Calculated properties

VGe3S8 (Immm) was studied in r2SCAN+D3(BJ) (remark: not the ground state; doubtful: the cell and its end members may not have kept one structure), where its enthalpy of mixing ΔH_mix from the P42/mnm end members VS2 and GeS2 equals -3.886 meV atom⁻¹.